When Be$_2$HgSSe$_2$ (Cmc2$_1$) is calculated with r2SCAN+rVV10, the computed bandgap is 2.3 eV.
We ran PBEsol on TiNbNi$_2$Zn$_2$ (P$\bar{3}$m1) and found that its volume is 13 Å3/atom.
We ran PBEsol on LiTiNO (Pmmn) and found that its lattice constant a is 2.948 angstrom, its unit-cell parameter b is 4.049 angstrom, its unit-cell parameter c is 6.011 angstrom, its ρ$_{calc}$ is 3.925 g/cm^3 and its mean nearest-neighbour (NN) spacing is 2.009 angstrom.
We ran r2SCAN+SOC on Mg2ScAu (P4mm) and found that its volume is 20 Å3/atom.
We ran PBEsol on ordered Pd$_4$Sn$_{0.5}$Ge$_{0.5}$ (C2/m) and found that its volume is 16 Å3/atom.
When KMgSb (P6$_3$/mmc) is calculated with WC (remark: without LO-TO splitting), the maximum zone-center phonon frequency (no LO-TO splitting) is 272 cm⁻¹.
We ran PBEsol on ordered CaHf$_{0.5}$Zr$_{0.5}$Sb$_{0.5}$P$_{1.5}$ (Pm) (+0.5% isotropic strain within the (001) plane) (remark: without LO-TO splitting) and found that its maximum zone-center phonon frequency (no LO-TO splitting) is 316 cm⁻¹.
We ran PBEsol on monoclinic Ba$_2$BiTaO$_6$ (+1% isotropic strain within the (100) plane) and found that its strain energy is 2.677 meV/atom and its average in-plane stress (σ$_{xx}$ + σ$_{yy}$)/2 (tensile > 0) is 2.718 GPa.
We ran r2SCAN+D3(BJ) on ordered ZrPtSe$_{3.5}$Te$_{0.5}$ (P3m1) (uniaxial strain ∥ [1$\bar{1}$00]: +0.5%) and found that its average DOS within approximately ±0.4 eV of the Fermi level is 0.189 states/eV per atom, its strain energy is 0.218 meV/atom and its axial stress under uniaxial loading (tensile positive) is 0.560 GPa.
When Ta2O5 (C2/m) is calculated with PBEsol, the bulk modulus B is 67 GPa.
We ran r2SCAN on cubic boron arsenide (uniaxial strain ∥ [001]: +1%) and found that its strain energy is 1.104 meV/atom and its axial stress under uniaxial loading (tensile positive) is 2.648 GPa.
We ran rVV10 on ordered MoS$_{0.5}$SeTe$_{0.5}$ (P3m1) and found that its average DOS within approximately ±0.2 eV of the Fermi level is 0.490 states/eV per atom.
When Ti$_3$Ni$_2$Au$_3$ (P$\bar{6}$2m) is calculated with HSE06, the volume is 15 Å3/atom.
When germanium dioxide (C222$_1$) is calculated with HSE06, the computed E$_g$ (direct) is 5.418 eV. As measured, GeO2 (rutile, P42/mnm) has a band gap of 4.68 eV.
When TiSnPtS6 (P3m1) is calculated with LDA (remark: doubtful: the gap is so narrow that the bands may be inverted), the electron effective mass is 0.84 m_0.
When Ag$_2$CdSiSe$_4$ (I$\bar{4}$2m) is calculated with PET-OMAD-S (machine-learned potential), the lowest zone-centre optic mode frequency (negative when imaginary) is 33.83 cm⁻¹, the orientation-averaged phonon thermal conductivity at 300 K is 0.624 W m⁻¹ K⁻¹, the basal-plane (⊥ c) lattice thermal conductivity at T = 300 K is 0.646 W m⁻¹ K⁻¹, the lattice thermal conductivity κ$_L$ along c at 300 K is 0.581 W m⁻¹ K⁻¹ and the directionally averaged lattice thermal conductivity at 300 K without isotope scattering is 0.627 W m⁻¹ K⁻¹.
We ran AM05 on Pb3CdSe2Te2 (R-3m) and found that its computed bandgap is 0.6 eV.
When V2Rh3 (Immm) is calculated with r2SCAN (remark: without LO-TO splitting), the maximum zone-center phonon frequency (no LO-TO splitting) is 271 cm⁻¹.
When MgZnSi2P4 (I-4) is calculated with AFQMC, the cohesive energy is 3.752 eV per atom.
We ran r2SCAN+rVV10 on SnIn4Se7 (P-3m1) and found that its lowest zone-centre optic mode frequency (negative when imaginary) is -62.74 cm⁻¹.
We ran PBEsol on Li2InAlSe3S (P1) and found that its formation energy per atom is -1.0 eV per atom.
We ran r2SCAN on SbAlB$_2$P$_4$ (Pm) and found that its formation energy per atom is 0.1 eV per atom.
We ran r2SCAN on Ag$_2$MgSiO$_4$ (C2/m) and found that its volume is 11 Å3/atom.
We ran r2SCAN on Cs2LiAg3Cl4I2 (P1) and found that its electron effective mass is 0.48 m_0.